DFT (PBEsol) gives Zr substituting for Ti (next to 6 Al and 6 Ti) in TiAl (space group Pmma) (1 in 16) a substitution energy of 0.22 eV.
LAK gives tellurium replacing arsenic (site 2 of 4) in ordered AlAs0.8Sb0.2 (space group No. 8) (sublattice concentration 1/20) (remark: doubtful: it includes the strain energy of another functional's geometry) a substitution energy of 1.64 eV.
r²SCAN+rVV10 predicts that Au substituting for Ru in MgRu2Ge2 (space group P4/mbm) (1 in 12) has a substitution energy of 1.45 eV.
HSE06 hybrid DFT gives Sn substituting for Co (12-fold site) in Co2Al5 (space group P63/mmc) (1 in 8) (remark: doubtful: it includes the strain energy of another functional's geometry) a substitution energy of 3.92 eV.